First-principles data

## wurtzite Al₀.₆₇Sc₀.₃₃N containing 33.3 at.% gallium relative to total cations, fully relaxed, single Sc₁₆Al₁₆Ga₁₆N₄₈ SQS
r2SCAN+rVV10 results
average Born effective charge of N perpendicular to the c axis: -2.79 e
average Born effective charge of N along the c axis: -2.94 e

## dissociation of adsorbed Ti(CH₃)Cl into adsorbed Ti(CH₃) and adsorbed Cl on the Si-terminated (021) surface of C49-TiSi₂ (indexed with a < c < b)
r2SCAN+rVV10//rev-vdW-DF2 results
remark: this method puts whole depositions too far uphill
reaction energy for separately adsorbed reactants and products: 0.25 eV